DFT results

crystal, space group, system, method, result, expt.
BaSn2S5, "Pccn, #56", on the r2SCAN+rVV10 structure, DD-r2SCANH with spin-orbit coupling, calculated band gap 2.90 eV, "BaSn2S5 (orthorhombic): band gap 2.35 eV (single crystal, approximate value)"
rocksalt magnesium sulfide, -, -, DFT (PBEsol), static dielectric constant 14.8, static permittivity 11 (rock salt)